First-principles data

formula, space group, system, method, result, expt.
15R-carborundum, R3m, -, r2SCAN+D4, orientationally averaged effective hole mass (harmonic average) 0.594 m0, "SiC (6H, P63mc): hole mass = 1 m_e (p-type, Hall measurements)"
CuSnCl3, Pm, -, DFT-PBEsol, Hill-averaged shear modulus GH 7.17 GPa; Young's modulus (Voigt–Reuss–Hill average) 18.33 GPa; Poisson's ratio from the Hill-averaged bulk and shear moduli 0.279; longitudinal sound velocity vl (polycrystalline) 2.546 km s⁻¹; S-wave velocity of the polycrystalline material 1.410 km s⁻¹, -
CuCoRhF6, P312, 120° spin-spiral state, LDA+U, magnetic moment per atom 0.00 μ_B/atom, -
MgPbSnTe3, P3m1, "+3% [0001] uniaxial strain, lateral dimensions fixed", DFT-HSE06, calculated minimum vertical band gap 1.061 eV; E(ε) − E(0) 5.715 meV per atom; axial stress under uniaxial loading (tensile positive) 1.873 GPa, -